Calculated properties

- Zr2InB2 (P-6m2): r²SCAN average volume per atom 15.3 Å³ per atom
- MoNi4P (Pnma, no. 62): r²SCAN magnetic moment per atom 0.00 μB/atom
- TiMoF8 (Cmmm, no. 65): r²SCAN+U+rVV10 max. atomic moment 1.03 μB, spontaneous magnetization 0.00 T, energy of the lowest non-ferromagnetic order relative to the ferromagnetic state -4.7 meV per magnetic atom
- ordered Sn0.25Ge0.25Si0.5 (P2/m, no. 10): r²SCAN formation energy 0.06 eV per atom